Simulation summary

DFT (r2SCAN) gives ScGaO₃ (scandium gallium oxide) (R3̄) (R-3 order with 38% unlike pairs) (remark: doubtful: it includes the strain energy of another functional's geometry) an energy relative to the ordered R3c structure of 0.320 meV per atom.

SevenNet-0 (machine-learned potential) gives LiNbO3 (R-3) (R3 order with 57% unlike pairs) an energy relative to the ordered R3c structure of 93.62 meV per atom.

DFT-PBE predicts that AgNbS3 (R-3) (R3 order with 38% unlike pairs) (remark: doubtful: it includes the strain energy of another functional's geometry) has an energy relative to the ordered R3c structure of -37.08 meV per atom.

HSE03 predicts that ScAlO₃ (scandium aluminate) (R32) (R3 order with 29% unlike pairs) (remark: doubtful: it includes the strain energy of another functional's geometry) has an energy relative to the ordered R3c structure of 38.74 meV per atom.